Calculated properties

the reaction SiH2I2* → SiH2I* + I* on Si-terminated tetragonal WSi2(112) precovered with 6.4 Br per nm² (1.24 nm² cell) was studied in r²SCAN+rVV10//rev-vdW-DF2 (remark: the same calculation in rev-vdW-DF2 missed its lab check on clean surfaces' barriers; the surface itself rearranges; the layer has a lower arrangement that the search missed; the layer rearranges into a higher form than its reference, and a lower one may exist), where its activation barrier from the adsorbed reactant equals 2.03 eV.